Computed values

According to MACE-MPA-0 (machine-learned potential), Pt<sub>4</sub>SiGe<sub>3</sub> (I4mm) has an E<sub>form</sub> of -0.42 eV/atom.